Computed values

[HSE06] Ag₂Cu₃Al₈ (Cmmm), neutral Al monovacancy (11-fold site), 26-atom cell: density of states within about 0.4 eV of the Fermi level = 0.230 states/eV per atom
[mBEEF] PtZn8 (I4/mmm): density of states within about 0.4 eV of the Fermi level = 0.250 states/eV per atom
[r2SCAN+SOC] La₉In₃O₂ (P-3m1): density of states within about 0.4 eV of the Fermi level = 0.878 states/eV per atom
[HSE06] Y₆MnAs₂ (P31m): density of states within about 0.4 eV of the Fermi level = 0.381 states/eV per atom, spin polarisation near the Fermi level = -8.31 %, largest spin moment on one atom = 3.943 μB